| Formula | Space group | System | Method | Remark | E$_{surf}$ [J/m²] |
|---|---|---|---|---|---|
| Ir3 Mg2 Zn3(010) | Amm2, no. 38 | 17.8 Å thick | PBEsol | - | 1.7 |
| C3 Ti2 W2(001) | C2/m, no. 12 | 10.3 Å thick | r2SCAN | - | 2.8 |
| Ag1 Cu1 Ni1 Sn1(010) | P2$_{1}$/m, no. 11 | 4.3 Å thick | MACE-MPA-0 (machine-learned potential) | - | 0.8 |
| In2Ga3PAs4 | Imm2 | (100) surface, 8.2 Å film | r2SCAN+rVV10+SOC | doubtful: it includes the strain energy of another functional's geometry | 0.8 |
| Ag1 Al3 Ni2(11$\bar{2}$0) | P3m1, no. 156 | 5.6 Å thick | PET-OMat-S (machine-learned potential) | - | 1.2 |
| ordered GeS$_{0.5}$Te$_{0.5}$(010) | P2$_{1}$/m, no. 11 | 10.0 Å thick | PBEsol | - | 0.3 |
| Ag1 Al2 Pt1 Ti2(11$\bar{2}$0) | P$\bar{6}$m2, no. 187 | 6.6 Å thick | PBEsol | - | 1.8 |
| Nb2Ni2GeSi | Pmc21 | (010) surface, 7.1 Å film | r2SCAN | - | 2.4 |